Calculated properties

formula & case & functional & remark & result \\
\hline
gaseous Cu(OH)(dmap) & name: (1-dimethylamino-2-propoxo)(hydroxo)copper & ωB97M-V//ωB97X-D3(BJ) & not checked against measurements; a ground state's spin is unsure; the ion is at best metastable & first adiabatic ionization energy 8.26 eV \\
GaSb & point defect $\mathrm{Cu_{Ga}}$ & DD-RSH-CAM & a further charge may be stable; this method missed its lab check & most positive thermodynamically stable charge state 0.00 e; q$_{min}$ (lowest stable charge state) -2 e \\
H-terminated Si(100)-(2×1) (one H per dimer atom) & F atom (bonded to Ta; F-Ta 1.84 Å) of intact adsorbed TaF5, adsorbed at an areal density of 0.85/nm² & HSE06 ΔSCF on r²SCAN+rVV10 geometries & its lab check passed, but had no case like this & E$_B$(F 1s) (adsorbate-free surface E$_{vac}$ = 0, calibrated to one experimental line) 691.48 eV \\
gaseous FeO(OH)2⁺ & quartet, cation of: dihydroxooxoiron & ωB97X-D3(BJ) & a ground state's spin is unsure & Hirshfeld atomic charge of Fe 0.85 e; Hirshfeld charge of the monatomic O ligand on the Fe center 0.00 e; net charge of each hydroxo group from Hirshfeld population analysis 0.07 e; Hirshfeld spin population on the Fe atom 3.01; integrated spin density on the monoatomic O ligand of the central Fe (Hirshfeld partitioning) -0.51; Hirshfeld spin density on each hydroxide ligand 0.25 \\
Ti(0001) with a terrace F density of 0.8 per nm² & etch step *TiF2 + *F → TiF3(g) (the Ti is an adatom, and takes F from the terrace), lateral cell area of 1.19 nm² & transition-state theory on rev-vdW-DF2//r²SCAN+rVV10 & not checked against measurements; its electronic state is in doubt; r2SCAN+rVV10's magnetism here may be an artefact; the products lie above the transition state & log10 of the rate constant for crossing the barrier (in s⁻¹) at 25 °C 1.8; log10 of the rate constant for crossing the barrier (in s⁻¹) at 250 °C 6.6; log10 of the rate constant for crossing the barrier (in s⁻¹) at 600 °C 9.2 \\
amorphous-phase Ga$_2$O$_3$ & O atom (bonded to 3 Ga at 1.87 to 2.06 Å), non-defective cell, melt-quench realization 1 & r2SCAN & such values missed their lab check; a learned potential made the glass & C_Q (e²qQ/h) of ¹⁷O -4.20 MHz; electric-field-gradient (EFG) asymmetry η 0.59 \\
H/ZnO(10-10) (wurtzite, 6.0 H nm⁻² on the clean surface) & reaction H(g) → H(surface), lateral cell area of 1.34 nm² & rev-vdW-DF2//r²SCAN+rVV10 & not checked against measurements & avg. reaction energy, zero to current coverage -2.66 eV \\
Cl_O defect in a-In-Ga-Zn-O with a cation ratio of In:Ga:Zn = 1:3:6 & Fermi level at the CB minimum, reservoirs ½Cl$_2$ and ½O$_2$ & DD-PBE0 & a learned potential made the glass; not checked against measurements & root-mean-square deviation of the formation energy from its site average, charge +1 0.75 eV \\
amorphous In-Ga-Zn oxide (In:Ga:Zn = 5:1:6) & O atom (bonded to 3 In and 1 Zn; 3.76 Å from the defect) at interstitial H (charge -1; as a hydroxyl; nearest metals Zn at 2.4 Å, In at 2.6 Å, In at 2.8 Å, In at 2.9 Å and In at 3.1 Å) & r2SCAN & not checked against measurements; a learned potential made the glass; metals trap two of the electrons, and in HSE06 such forms are almost never as stable as charge +1; includes a lasting rearrangement of the glass; without the cell's charged background, about 0.2 eV higher per unit of positive charge; with the core hole its sign may differ & initial-state O 1s core-level binding energy shift relative to the O average in the defect-free film 0.55 eV; initial-state oxygen 1s core-electron binding energy minus that of the same atom without the defect -0.20 eV \\
gas-phase dissociative ionization e⁻ + Ti(SiMe3)Cl3 → TiCl3 + SiMe3⁺ + 2 e⁻ & - & PBE0-D3(BJ)//ωB97X-D3(BJ) & not checked against measurements & 0 K thermochemical threshold energy 8.07 eV \\
cubic diamond (C) & point defect $\mathrm{H_{i}}$, charge +1, C1 but nearly C2 symmetry, atom: the defect's H, with 2 C as neighbours & r2SCAN & - & maximum eigenvalue of the atom's 3×3 on-site Hessian block (all other atoms frozen) 34.2 eV/Å²; on-site force constant along the intermediate principal axis (all other atoms fixed) 9.81 eV/Å²; on-site force constant along the softest direction (all other atoms fixed) 0.62 eV/Å²; harmonic ZPE(H) − ZPE(D) 86 meV \\
Mn dopant on the Al sublattice at the (10-10)-plane 180° domain wall in wurtzite AlN & zigzag inversion domain wall IDB*, defect charge -1, one defect in every 93 Å² of wall plane, wall held planar throughout its motion & HSE06 on r²SCAN+rVV10 geometries & not checked against measurements & domain-wall motion barrier without the defect, for the same wall area 3.071 eV \\